Within r²SCAN, KAuI2 (space group C2/m) (on the lattice of TlAuI2) is found to have a total (electronic + ionic) dielectric constant of 5.6.